* fluorite calcium fluoride, Ca-site Co (Co$_\text{Ca}$): r2SCAN meta-GGA (remark: this charge state isn't settled) shortest Co–F separation, defect charge -3 2.48 Å, Co off-site displacement, q = -3 1.03 Å